{"formula": "3R-WSe2", "sg": "No. 160", "case": "carriers: electrons", "xc": "a model fitted to full electron-phonon transport (PBEsol, on bands fitted to HSE06's, with spin-orbit coupling)", "remark": "not converged", "optimal orientation-averaged n-type S²σ from a model fitted to full e-ph matrix elements [μW/(cm K²)]": 83}
{"formula": "famatinite-type Ga3InN4", "case": "carriers: electrons", "xc": "a model fitted to full electron-phonon transport (PBEsol, on bands fitted to HSE06's)", "optimal orientation-averaged n-type S²σ from a model fitted to full e-ph matrix elements [μW/(cm K²)]": 20}